First-principles data

N incorporated interstitially just under the mixed Al–Ru termination of RuAl(110), 1.3 × 10¹⁴ N atoms/cm², most stable position in the 2.15–4.3 Å depth range by RPBE on rescaled rev-vdW-DF2 geometries (remark: the same calculation in rev-vdW-DF2 missed its lab check on pure metals) → nitrogen absorption energy (gas reference: NH$_{3}$ minus 3/2 H$_{2}$, negative for exothermic uptake) 1.78 eV, ΔE vs. N(ads) 1.50 eV
atomic carbon incorporated interstitially just below the Al-terminated (100) facet of NiAl, C: 1.5 at./nm², strongest-binding site ≤ 2.15 Å deep by BEEF-vdW on rescaled rev-vdW-DF2 geometries (remark: the same calculation in rev-vdW-DF2 missed its lab check on pure metals; the clean slab may be magnetic; a host atom moved far off its site; metastable, as a structure with a displaced host atom lies lower) → absorption energy (μ_C = E(CH$_{4}$) − 2 E(H$_{2}$), gas-phase references, exothermic negative) 3.36 eV
atomic nitrogen incorporated interstitially just below the Si-terminated (011) facet of PtSi, with b < a < c, N loading of 1.3 atoms/nm², energetically preferred site down to 2.37 Å beneath the surface by RPBE on rescaled rev-vdW-DF2 geometries (remark: the same calculation in rev-vdW-DF2 missed its lab check on pure metals; a whole plane shifted sideways, so it may depend on the slab's size) → nitrogen absorption energy (gas reference: NH$_{3}$ minus 3/2 H$_{2}$, negative for exothermic uptake) 2.36 eV
subsurface interstitial N under the Si/Ti-terminated C54-TiSi2(131) surface, axes a < b < c, 1.4 N atoms/nm², most stable site 2.15 to 4.3 Å deep by BEEF-vdW on rescaled rev-vdW-DF2 geometries (remark: the same calculation in rev-vdW-DF2 missed its lab check on pure metals) → nitrogen absorption energy (gas reference: NH$_{3}$ minus 3/2 H$_{2}$, negative for exothermic uptake) 1.50 eV, ΔE vs. N(ads) 2.15 eV
P incorporated interstitially just under the mixed Si–Ti termination of Ti$_{5}$Si$_{3}$(0001), P: 2.1 at./nm², strongest-binding site ≤ 2.15 Å deep by r2SCAN+rVV10 on rescaled rev-vdW-DF2 geometries (remark: the same calculation in rev-vdW-DF2 missed its lab check on pure metals; the slab may have a lower magnetic state) → phosphorus absorption energy (gas reference: PH$_{3}$ minus 3/2 H$_{2}$, negative for exothermic uptake) -2.54 eV, ΔE vs. P(ads) -0.50 eV
atomic oxygen incorporated interstitially just below the Si-terminated (021) facet of ZrSi$_{2}$, cell axes with c < a < b, O density 1.6 nm⁻², best site 2.58 to 5.16 Å into the slab by rev-vdW-DF2 (remark: this method missed its lab check on pure metals) → absorption energy (μ_O = E(H$_{2}$O) − E(H$_{2}$), gas-phase references, exothermic negative) 0.71 eV, ΔE vs. O(ads) 2.25 eV
subsurface interstitial P under the Co/Si-terminated CoSi2(110) surface, 1.2 P atoms/nm², most stable site 2.15 to 4.3 Å deep by r2SCAN+rVV10 on rescaled rev-vdW-DF2 geometries (remark: the same calculation in rev-vdW-DF2 missed its lab check on pure metals) → phosphorus absorption energy (gas reference: PH$_{3}$ minus 3/2 H$_{2}$, negative for exothermic uptake) 2.63 eV, ΔE vs. P(ads) 3.70 eV
interstitial H in the Mo(100) subsurface, H: 1.3 at./nm², strongest-binding site ≤ 2.15 Å deep by BEEF-vdW on rescaled rev-vdW-DF2 geometries (remark: the same calculation in rev-vdW-DF2 missed its lab check on pure metals) → E$_{abs}$(H) vs. ½ H$_{2}$(g) (exothermic if < 0) 0.65 eV, ΔE vs. H(ads) 1.25 eV
interstitial N in the Cu(110) subsurface, 1.8 × 10¹⁴ N atoms/cm², most stable position in the 2.15–4.3 Å depth range by r2SCAN+rVV10 on rescaled rev-vdW-DF2 geometries (remark: the same calculation in rev-vdW-DF2 missed its lab check on pure metals) → nitrogen absorption energy (gas reference: NH$_{3}$ minus 3/2 H$_{2}$, negative for exothermic uptake) 2.94 eV, ΔE vs. N(ads) 1.18 eV
interstitial S in the Nb(110) subsurface, 1.6 × 10¹⁴ S atoms/cm², most stable position in the 2.15–4.3 Å depth range by rev-vdW-DF2 (remark: this method missed its lab check on pure metals) → absorption energy (μ_S = E(H$_{2}$S) − E(H$_{2}$), gas-phase references, exothermic negative) -0.59 eV, ΔE vs. S(ads) 2.77 eV
subsurface interstitial N under the ferromagnetic Ni(111) surface, 2.1 N atoms/nm², most stable site 2.15 to 4.3 Å deep by RPBE on rescaled rev-vdW-DF2 geometries (remark: the same calculation in rev-vdW-DF2 missed its lab check on pure metals) → nitrogen absorption energy (gas reference: NH$_{3}$ minus 3/2 H$_{2}$, negative for exothermic uptake) 2.03 eV, ΔE vs. N(ads) 1.08 eV